Calculated properties

1. Mg3NCl2I (Pm, No. 6): LDA average volume per atom 22.5 Å^3/atom
2. Ga2AlP2As (Cm, No. 8): r²SCAN cell length a 20.31 Å, b-axis lattice constant 3.913 Å, c-axis length 6.772 Å, theoretical density 3.970 g/cc, mean nearest-neighbour (NN) spacing 2.378 Å, lattice angle β of the conventional cell 109.5 degrees
3. CaYPd6Au4 (Immm, No. 71): r2SCAN+SOC average volume per atom 18.7 Å^3/atom
4. Sr2Mg3O5 (Immm, No. 71), +0.8% uniaxial strain along [001]: SevenNet-l3i5+D3(BJ) (machine-learned potential) (remark: without LO-TO splitting) top zone-centre optical mode 568 cm⁻¹
5. TiGeO4 (I-4m2): SevenNet-l3i5 (machine-learned potential) (remark: without LO-TO splitting) top zone-centre optical mode 677 cm⁻¹
6. MgTiSe3 (R-3, No. 148): HSE06 theoretical band gap 1.10 eV
7. Sr2SiGeN4 (I-4): PBEsol average volume per atom 13.6 Å^3/atom
8. SnSiC (P-3m1, No. 164), +3% uniaxial strain along [1-100], other dimensions held: PBEsol density of states within about 0.2 eV of the Fermi energy 0.139 states/eV per atom, strain energy 8.876 meV per atom, uniaxial stress σ (positive in tension) 5.085 GPa